First-principles data

r2SCAN+U run on Tl₂InPuBr₆ (P2₁/c) finished: mean Bader basin volume (Tl) = 33.6 Å³, mean Bader basin volume (In) = 31.9 Å³, mean Bader basin volume (Pu) = 21.5 Å³, mean Bader basin volume (Br) = 40.8 Å³
r2SCAN run on ordered IrSn₀.₅Ge₀.₅ (Pmmn) finished: resistivity times mean free path along worst axis = 20.7 ×10⁻¹⁶ Ω m²
r2SCAN run on KTlBa₂F₈ (P2/m) finished: energy of formation = -3.3 eV/atom
r2SCAN run on Hf₈In (I4/mmm) finished: plasma frequency = 2.76 eV, rms Fermi velocity = 2.73 ×10⁵ m/s, resistivity times mean free path = 19.0 ×10⁻¹⁶ Ω m², lowest plasma frequency = 2.74 eV, highest plasma frequency = 2.80 eV, resistivity times mean free path along best axis = 18.6 ×10⁻¹⁶ Ω m²